At the LAK on r2SCAN geometries level, an O atom (bonded to 1 In and 2 Ga; 2.70 Å from the defect) at interstitial H (charge -1; as H on metal; nearest metals Ga at 1.6 Å, In at 2.1 Å, Ga at 3.0 Å, Ga at 3.1 Å and Ga at 3.4 Å) in amorphous oxide of In and Ga in the atomic ratio 2:1 (remark: such values missed their lab check; a learned potential made the glass; usually not the lowest form at this charge) shows a ¹⁷O quadrupolar coupling constant C_Q of 3.73 MHz.
According to r2SCAN on r2SCAN+rVV10 geometries, an O atom (in C6H15O3Ti; bonded to H and Ti; accepting an H bond from O, donating an H bond to O) of the adsorbed product of the step O-Ti(OiPr)3* + H2O → O-Ti(OH)(OiPr)2* + iPrOH (earlier: Ti(OiPr)4 binds at O-H and loses OiPr as iPrOH) on amorphous Ta$_{2}$O$_{5}$ with 4.7 OH groups/nm² (coverage 0.79 × 10¹⁴ cm⁻²) (remark: one small patch, and a learned potential made the glass; the surface is metastable, as it has a lower form; the product may have lower forms) has a ground-state Bader charge of O of -1.21 e, a Bader charge of O with the core hole (hole charge included) of -0.85 e and a core-hole-induced increase in the adsorbate's Bader electron count (overestimates CT) of 0.20.